Simulation summary

Within r2SCAN+rVV10+SOC, Ge replacing In (6-fold site) in In$_2$BiSe$_4$ [Imma] (substituted fraction x = 1/8) is found to have a density of states within about 0.4 eV of the Fermi energy of 0.254 states/eV per atom. Within vdW-DF-cx, Nb$_2$Ru$_3$ [I4/mmm] is found to have a density of states within about 0.4 eV of the Fermi energy of 0.762 states/eV per atom.